Calculated properties

a-Al2O3 (7.2 OH/nm²), reaction C6H15Si* + H2 → C6H16Si + H* at a full inhibitor layer of butyl(dimethylamino)dimethylsilane (bound by SiMe2(nBu)(NMe2) + H* → SiC6H15* + C2H7N; 2.7 per nm²), 1.11 nm² supercell, gas pressure 10 Pa; transition-state theory on rev-vdW-DF2//r²SCAN+rVV10 (remark: r2SCAN+rVV10 missed its lab check on layers' densities and losses; one patch of a glass that a learned potential made; the slab has a lower form; with estimated vibrations); log10 of the first-order rate constant for reaction of the adsorbed species, in s⁻¹, at 250 °C: -9.9
TiN(100) (clean surface), reaction TiI4 → TiI3* + I* at a full inhibitor layer of butanethiol (bound by BuSH → C4H9S* + ½ H2; 5.6 per nm²), less one molecule per cell,, 1.78 nm² supercell, gas pressure 10 Pa; transition-state theory on optB88-vdW//r²SCAN+rVV10 (remark: not checked against measurements; the inhibitors move aside, over an unknown barrier; the reference layer relaxed to a lower form; with estimated vibrations); activation energy for reaction out of the adsorbed state from the Arrhenius equation at 400 °C: 1.41 eV; log10 of the first-order rate constant for reaction of the adsorbed species, in s⁻¹, at 400 °C: 1.7; log kb (base 10, backward reaction, s⁻¹) at 400 °C: 8.5; log10 of the site-normalized forward reaction rate in s⁻¹ at 400 °C, treating the reaction as irreversible: -7.3
amorphous WO3 slab with a surface OH density of 4.1 per nm², modeling the native oxide on tungsten, H2O adsorbed on a full inhibitor layer of trimethoxy(propyl)silane (bound by Si(nPr)(OMe)3 + H* → SiC5H13O2* + CH4O; 2.0 per nm²), 1.46 nm² supercell; optB88-vdW//r²SCAN+rVV10 (remark: r2SCAN+rVV10 missed its lab check on layers' densities and losses; one patch of a glass that a learned potential made); adsorption energy of the intact molecule, negative when bound: -0.35 eV
clean Ru(0001) surface, reaction C7H18NSi* + H2 → SiMe3(NEt2) + H* at a full inhibitor layer of (diethylamino)trimethylsilane (bound by SiMe3(NEt2) → SiC7H18N* + ½ H2; 1.9 per nm²), 1.57 nm² supercell, gas pressure 10 Pa; transition-state theory on optB88-vdW//r²SCAN+rVV10 (remark: r2SCAN+rVV10 missed its lab check on layers' densities and losses; includes a rearrangement of the surface; the adsorbed molecule has a nearly broken bond; the saddle covers only part of the step); activation energy for reaction out of the adsorbed state from the Arrhenius equation at 250 °C: 0.08 eV; log10 of the first-order rate constant for reaction of the adsorbed species, in s⁻¹, at 250 °C: 12.3
clean Cu(111) surface, reaction C8H18O3P* + H2 → OctPO3H2 + H* at a full inhibitor layer of octylphosphonic acid (bound by OctPO3H2 → PC8H18O3* + ½ H2; 5.4 per nm²), 1.48 nm² supercell, gas pressure 10 Pa; transition-state theory on optB88-vdW//r²SCAN+rVV10 (remark: r2SCAN+rVV10 missed its lab check on layers' densities and losses; other bonds change too); Arrhenius activation energy for desorption of the gaseous product at 250 °C: 1.39 eV; log10 k in s⁻¹ for the product desorption step at 250 °C: 9.9
β-Si3N4(0001) with 6.0 OH and 6.0 NH per nm², carrying the product of O-H* + Ru(cymene)(chd) → O-Ru(cymene)(chd·H)*, reaction Ru(cymene)(chd·H)* + H2 → Ru(chd·H)(H2)* + cymene, 1.50 nm² cell, gas at 10 Pa; transition-state theory on HSE06-D3(BJ)//r²SCAN+rVV10 (remark: not checked against measurements; a lower path may exist; from a constrained structure, not a true saddle; the slab has a lower form; with estimated vibrations); log10 of the first-order rate constant for reaction of the adsorbed species, in s⁻¹, at 250 °C: 0.0
bare amorphous HfO2, reaction RuCp2 → Ru(C5H5)* + C5H5* (RuCp2 = bis(cyclopentadienyl)ruthenium), 1.19 nm² cell; rev-vdW-DF2//r²SCAN+rVV10 (remark: not checked against measurements; one patch of a glass that a learned potential made); ΔE_rxn (separated reactants → adsorbed products): -0.47 eV
α-cristobalite SiO2(101) with 4.9 OCH3 per nm², reaction MoOCl4 → MoOCl4* (with its Mo=O added across a bond of the surface's Si, which opens), 1.63 nm² cell; r²SCAN+rVV10 (remark: this method missed its lab check on barriers); transition-state energy relative to the adsorbed state: 3.02 eV; energy of the transition state with respect to the separated reactants: 2.29 eV
clean W(110) surface, reaction [C3H5O]* + Hf(NMe2)4 → NMe2* + [C3H5O]Hf(NMe2)3 (Hf(NMe2)4 = tetrakis(dimethylamido)hafnium) at a full inhibitor layer of acetone (bound by acetone → C3H5O* + ½ H2; 4.7 per nm²), 1.48 nm² supercell; r²SCAN+rVV10; Hf–O distance between the reacting atoms in the transition state: 2.04 Å; Hf–N distance between the reacting atoms in the transition state: 2.53 Å; N–W distance between the reacting atoms in the transition state: 3.12 Å
clean Ir(111) surface, reaction HfCp(NMe2)3 → Hf(NMe2)3* + C5H5* (HfCp(NMe2)3 = (cyclopentadienyl)tris(dimethylamido)hafnium), 1.02 nm² supercell, gas pressure 10 Pa; transition-state theory on rev-vdW-DF2//r²SCAN+rVV10 (remark: this method missed its lab check on sticking probabilities; crowded by its periodic images; the adsorbed molecule has a nearly broken bond; the product can fall back, so it assumes a further step that takes 1 s; with estimated vibrations); log10(r_net / s⁻¹) per site at 150 °C, competing reactions neglected: -7.0; log10(r_net / s⁻¹) per site at 250 °C, competing reactions neglected: -3.9; log10(r_net / s⁻¹) per site at 350 °C, competing reactions neglected: -3.5; log10(r_net / s⁻¹) per site at 450 °C, competing reactions neglected: -3.2
a-InGaZnO4 (6.9 OH/nm²), reaction Ru(tmm)(CO)3 → Ru(tmm)(CO)2* + CO (Ru(tmm)(CO)3 = tricarbonyl(trimethylenemethane)ruthenium) at a full inhibitor layer of aniline (bound by aniline + OH* → C6H6N* + H2O; 4.3 per nm²), 1.16 nm² supercell, gas pressure 10 Pa; transition-state theory on optB88-vdW//r²SCAN+rVV10 (remark: not checked against measurements; from a constrained structure, not a true saddle; one patch of a glass that a learned potential made; the slab has a lower form; with estimated vibrations); log10 of the first-order rate constant for reaction of the adsorbed species, in s⁻¹, at 250 °C: -29.4
distorted bare cubic TaN(100) surface, tricarbonyl(cycloheptatriene)molybdenum adsorbed, 1.54 nm² supercell; r²SCAN+rVV10 (remark: not checked against measurements; a structure isn't fully relaxed; its electronic state is in doubt; the adsorbed molecule has a nearly broken bond; the ideal slab's distortion is peculiar to this cell); adsorption energy of the intact molecule, negative when bound: -3.83 eV
clean (001) surface of C54-TiSi2, MoO2Cl2 adsorbed on a full inhibitor layer of bis(dimethylamino)dimethylsilane (bound by SiMe2(NMe2)2 → SiC4H12N* + C2H6N*; 1.3 per nm²), 1.57 nm² supercell; rev-vdW-DF2//r²SCAN+rVV10 (remark: not checked against measurements; includes a rearrangement of the surface; the slab has a lower form); adsorption energy of the intact molecule, negative when bound: -4.49 eV
Mo(110), with half a layer of O in threefold hollows (2×1), reaction RuCp2 → C10H9Ru* + H* (by C-H scission, with the H going to the surface's O; RuCp2 = bis(cyclopentadienyl)ruthenium), 1.12 nm² cell; optB88-vdW//r²SCAN+rVV10 (remark: r2SCAN+rVV10 missed its lab check on barriers); transition-state energy relative to the adsorbed state: 0.71 eV; energy of the transition state with respect to the separated reactants: -0.10 eV
amorphous TiO2 with 4.1 OH per nm², carrying the product of O-H* + RuCp2 → O-Ru(C5H5)* + CpH, reaction Ru(C5H5)* + H2 → RuH* + CpH, 1.46 nm² cell; r²SCAN+rVV10 (remark: not checked against measurements; a structure isn't fully relaxed; one patch of a glass that a learned potential made; the reference surface relaxed to a lower form); ΔE, separated reactants → separated products: 3.05 eV
hydroxylated rutile SnO2(110), with 4.7 terminal OH and 4.7 bridging OH per nm², reaction O-H* + HfCp(NMe2)3 → O-Hf(NMe2)3* + CpH (with further changes of bonds; HfCp(NMe2)3 = (cyclopentadienyl)tris(dimethylamido)hafnium), 1.29 nm² cell; r²SCAN+rVV10 (remark: this method missed its lab check on barriers; a higher saddle may lie on the way; a lower path may exist; an electron probably moves on adsorption; sensitive to the slab's thickness); transition-state energy relative to the adsorbed state: 1.02 eV
clean p(2×2)-reconstructed Si0.5Ge0.5(100) surface with asymmetric dimers, reaction Si3H8 → SiH2(SiH3)* + SiH3*, 1.22 nm² supercell, gas pressure 10 Pa; transition-state theory on rev-vdW-DF2//r²SCAN+rVV10 (remark: this method missed its lab check on sticking probabilities; a higher saddle may lie on the way; a lower path may exist; an unconfirmed saddle; one random arrangement of the alloy; with estimated vibrations); log10 of the first-order rate constant for reaction of the adsorbed species, in s⁻¹, at 250 °C: 8.7